DFT results

| formula | system | method | remark | Ti 2p3/2 BE shift from the substrate signal [eV] |
|---|---|---|---|---|
| bare TiN(100) | surface Ti atom (bonded to 5 N, and to N of the adsorbate; 0.2 Å above the adsorbate-free surface's top heavy atom) beside the adsorbed product of the step Hf(NEtMe)4 → Hf(NEtMe)3* + NEtMe*, coverage 0.86 per nm² | RPBE ΔSCF on r2SCAN+rVV10 geometries | its lab check passed, but had no case like this; the product may have lower forms | 0.44 |